DFT results

At the rev-vdW-DF2 level, SiHCl3* → SiHCl2* + Cl* over Si-terminated tetragonal MoSi2(112) in the presence of 1.8 C6H6 per nm² (surface cell area 1.65 nm²) (remark: this method missed its lab check on clean surfaces' barriers; a lower path may have been missed; the saddle is mainly another motion than the bond's breaking) shows a forward barrier Ea,fwd, referenced to the adsorbed reactant of 0.49 eV and a TS energy vs. gas-phase reactant of -0.12 eV. According to r²SCAN+rVV10//rev-vdW-DF2, H loss from NH3* to give NH2* and H* on the Si-terminated (10-12) facet of TaSi2 already carrying 7.9 N adatoms per nm² (surface cell area 1.53 nm²) (remark: the same calculation in rev-vdW-DF2 missed its lab check on clean surfaces' barriers; the surface itself rearranges; the barrier may be too high, as the path starts above the reactants' lowest state; the layer rearranges into a higher form than its reference, and a lower one may exist; the search may have missed a lower arrangement of the layer; may include a further rebuilding of the surface) has a forward barrier Ea,fwd, referenced to the adsorbed reactant of 1.41 eV and a reverse barrier height, Eb,rev, from products at infinite separation on the surface of 2.57 eV. At the RPBE//rev-vdW-DF2 level, Cl loss from SiH2Cl2* to give SiH2Cl* and Cl* on the Si-terminated (10-12) facet of NbSi2 already carrying 16.9 Nb adatoms per nm² (surface cell area 1.53 nm²) (remark: the surface itself rearranges; an adsorbed state may be short-lived; it may split as it lands; the layer has a lower arrangement that the search missed; the layer is metastable; further bonds break past the saddle) shows a forward barrier Ea,fwd, referenced to the adsorbed reactant of 0.01 eV. According to rev-vdW-DF2, AlH2(acac)* → AlH2* + acac* over the Al-terminated Ni2Al3(10-11) slab (acac: acetylacetonate) (remark: this method missed its lab check; a bond is so stretched that an adsorbate may be little more than its pieces; the saddle has no imaginary mode on a rigid slab; the barrier may be far too high, as the path may not begin at the reactant's lowest pose) has a forward barrier Ea,fwd, referenced to the adsorbed reactant of 0.84 eV. According to r²SCAN+rVV10//rev-vdW-DF2, the elementary step Ir(CH2CHCH2)(CO)3* → Ir(CH2CCH2)(CO)3* + H* on CH2CHCH2-covered Ir(111) with 3.1 preadsorbed CH2CHCH2 per nm² (surface cell area 1.61 nm²) (remark: the same calculation in rev-vdW-DF2 missed its lab check on clean surfaces' barriers; a bond is so stretched that an adsorbate may be little more than its pieces; a ligand is bound by another atom than usual; the barrier may be far too high, as the path may not begin at the reactant's lowest pose) has a forward barrier Ea,fwd, referenced to the adsorbed reactant of 0.36 eV. According to r²SCAN+rVV10//rev-vdW-DF2, the reaction IrCl(CO)3* → Ir(CO)3* + Cl* on Si-terminated IrSi(011) (axes b < a < c) precovered with 19.1 Ir per nm² (surface cell area 1.57 nm²) (remark: the same calculation in rev-vdW-DF2 missed its lab check on clean surfaces' barriers; an adsorbed state may be short-lived; it may split as it lands; the top lies below the separated reactants or products) has a forward barrier Ea,fwd, referenced to the adsorbed reactant of -0.02 eV. According to rev-vdW-DF2, the reaction HCN* → CN* + H* on Rh(100) (remark: this method missed its lab check) has a forward barrier Ea,fwd, referenced to the adsorbed reactant of 0.63 eV and a TS energy vs. gas-phase reactant of -1.57 eV. According to optB88-vdW//rev-vdW-DF2, CH3C(CH3)N(ads) → CH3C(CH2)N(ads) + H(ads) on Al/Cu-terminated θ-CuAl2(101) (remark: the same calculation in rev-vdW-DF2 missed its lab check) has a forward barrier Ea,fwd, referenced to the adsorbed reactant of 0.93 eV. According to r²SCAN+rVV10//rev-vdW-DF2, SiCl2N(CH3)2* → SiClN(CH3)2* + Cl* on the Si-terminated Mo5Si3(110) surface (remark: the same calculation in rev-vdW-DF2 missed its lab check) has a forward barrier Ea,fwd, referenced to the adsorbed reactant of 0.52 eV. According to RPBE//rev-vdW-DF2, the reaction Zr(CH3O)(MeCp)* → Zr(CH3O)* + (MeCp)* on Si-terminated ZrSi2(021) (axes c < a < b) (remark: close to its periodic image, so may depend on the cell's size; the barrier may be too low, as DFT didn't follow the whole path; a much lower path may exist) has a forward barrier Ea,fwd, referenced to the adsorbed reactant of 1.70 eV. According to rev-vdW-DF2, the reaction NiCp(NO)* → Ni(NO)* + (Cp)* on Ni-terminated δ-Ni2Si(100) (axes b < a < c) precovered with 3.8 Cl per nm² (surface cell area 1.05 nm²) (remark: this method missed its lab check on clean surfaces' barriers; the layer rearranges into a higher form than its reference, and a lower one may exist; an adsorbate's ring lies on the surface, and has nearly left its metal; the barrier may be too high, as the path starts above the reactants' lowest state) has a forward barrier Ea,fwd, referenced to the adsorbed reactant of 1.25 eV. According to optB88-vdW//rev-vdW-DF2, the SiH3CH2CHCH2* → CH2CHCH2* + SiH3* step on the Ni/Si-terminated NiSi(010) slab (bulk axes ordered b < a < c) (remark: the same calculation in rev-vdW-DF2 missed its lab check; a much lower path may exist) has a forward barrier Ea,fwd, referenced to the adsorbed reactant of 1.49 eV and a TS energy vs. gas-phase reactant of -1.01 eV. At the RPBE//rev-vdW-DF2 level, the reaction Ni(EtCp)2* → Ni(EtCp)* + (EtCp)* on Ni(111) (remark: only an estimate, as no saddle converged; the reactant is unbound in this method, so this means little) shows a forward barrier Ea,fwd, referenced to the adsorbed reactant of 1.02 eV. At the optB88-vdW//rev-vdW-DF2 level, the SiI3-elimination step cyclo[CH(SiI3)CHCHCHCH]* → (Cp)* + SiI3* on a Si/Ti-terminated C54-TiSi2(131) slab (cell axes ordered a < b < c) (remark: the same calculation in rev-vdW-DF2 missed its lab check; it probably has a faster way to split) shows a forward barrier Ea,fwd, referenced to the adsorbed reactant of 0.06 eV and a TS energy vs. gas-phase reactant of -2.34 eV. According to optB88-vdW//rev-vdW-DF2, the reaction Ru(cymene)(tmm)* → Ru(cyclo[C(CH(CH3)2)CHCHC(CH2)CHCH])(tmm)* + H* on Ru(0001) precovered with 3.8 NH per nm² (1.59 nm² cell, cymene: p-cymene, tmm: trimethylenemethane) (remark: the same calculation in rev-vdW-DF2 missed its lab check on clean surfaces' barriers) has a forward barrier Ea,fwd, referenced to the adsorbed reactant of 0.33 eV and a ΔΔE_TS (covered − clean, each vs. gas phase) of 0.71 eV. At the optB88-vdW//rev-vdW-DF2 level, the reaction Ru(Me-amd)2(CO)2* → Ru(CH3NC(CH3)NCH2)(Me-amd)(CO)2* + H* on Al-terminated RuAl(100) precovered with 13.6 H per nm² (1.61 nm² cell, Me-amd: N,N'-dimethylacetamidinate) (remark: the same calculation in rev-vdW-DF2 missed its lab check on clean surfaces' barriers) shows a forward barrier Ea,fwd, referenced to the adsorbed reactant of 1.05 eV and a TS energy vs. gas-phase reactant of -2.75 eV. According to r²SCAN+rVV10//rev-vdW-DF2, AlH(CH3)2* → Al(CH3)2* + H* on Al/Co-terminated CoAl(110) with 3.3 preadsorbed CH2CHCH2 per nm² (surface cell area 0.91 nm²) (remark: the same calculation in rev-vdW-DF2 missed its lab check on clean surfaces' barriers; the slab's lower magnetic state isn't used) has a forward barrier Ea,fwd, referenced to the adsorbed reactant of 0.26 eV, a reverse barrier height, Eb,rev, from products at infinite separation on the surface of 0.46 eV, a TS energy vs. gas-phase reactant of -2.56 eV and a ΔΔE_TS (covered − clean, each vs. gas phase) of 0.26 eV. According to rev-vdW-DF2, the reaction Hf(CH3)2Cp2* → Hf(CH3)2(Cp)* + (Cp)* on Hf/N-terminated HfN(100) (remark: this method missed its lab check; an adsorbed state has a lower form, perhaps behind a barrier; the saddle is mainly another motion than the bond's breaking) has a forward barrier Ea,fwd, referenced to the adsorbed reactant of 0.99 eV. According to RPBE//rev-vdW-DF2, CNH2* dissociation into NH2* and C* on Pt(111) has a forward barrier Ea,fwd, referenced to the adsorbed reactant of 2.21 eV. According to optB88-vdW//rev-vdW-DF2, MoO2I2(a) → MoOI2(a) + O(a) on the Mo(321) surface with a preadsorbed hydrogen density of 10.8 atoms/nm² (surface cell area 1.11 nm²) (remark: the same calculation in rev-vdW-DF2 missed its lab check on clean surfaces' barriers; the layer rearranges into a higher form than its reference, and a lower one may exist; it may split as it lands) has a forward barrier Ea,fwd, referenced to the adsorbed reactant of 0.62 eV. According to optB88-vdW//rev-vdW-DF2, Ta(CH3)2(NH2)Cl2* → Ta(CH3)2Cl2* + NH2* on TaN(10-11) (ε phase, N-term.) (remark: the same calculation in rev-vdW-DF2 missed its lab check; a bond is so stretched that an adsorbate may be little more than its pieces) has a forward barrier Ea,fwd, referenced to the adsorbed reactant of 0.26 eV. According to RPBE//rev-vdW-DF2, the reaction CH3CCH* → CH2CCH* + H* on Al/Cu-terminated η2-CuAl(001) (axes b < c < a) (remark: the barrier may be too low, as DFT didn't follow the whole path) has a forward barrier Ea,fwd, referenced to the adsorbed reactant of 1.42 eV and a TS energy vs. gas-phase reactant of 0.07 eV. According to r²SCAN+rVV10//rev-vdW-DF2, the reaction TiF2* → TiF* + F* on Al-terminated γ-TiAl(110) precovered with 17.5 Al per nm² (surface cell area 1.37 nm²) (remark: the same calculation in rev-vdW-DF2 missed its lab check on clean surfaces' barriers; the slab's lower magnetic state isn't used) has a forward barrier Ea,fwd, referenced to the adsorbed reactant of 0.65 eV, a reverse barrier height, Eb,rev, from products at infinite separation on the surface of 0.54 eV and a ΔΔE_TS (covered − clean, each vs. gas phase) of -0.24 eV. According to RPBE//rev-vdW-DF2, the reaction Ti(CH2)(CH3)Cp2* → Ti(CH3)Cp2* + CH2* on N/Ti-terminated TiN(100) (remark: the barrier may be too low, as DFT didn't follow the whole path; the top lies below the separated reactants or products) has a forward barrier Ea,fwd, referenced to the adsorbed reactant of 1.00 eV.